When the K_{C} defect in 4H-SiC (4H phase, 1×10²⁰ defects/cm³ on C h sites, +1 charge state, spin moment 2 μB each, excluding scattering by free carriers, isotropic average) is calculated with PBEsol (partly with r²SCAN force constants) + T-matrix and Boltzmann transport (remark: the same calculation in r2SCAN missed its lab check on dopants that give free carriers; leaves out scattering by the defect's spin or reorientation; from a small supercell, whose images affect the defect strongly; sensitive to a small gap between the defect's levels), the lattice thermal conductivity at 300 K (with only the defect's mass change) is 298 W/(m K).